MgZnY4Sc2N2 (I4/mmm) was studied in SevenNet-l3i5 (machine-learned potential), where its Debye temperature from elastic constants equals 359.5 K.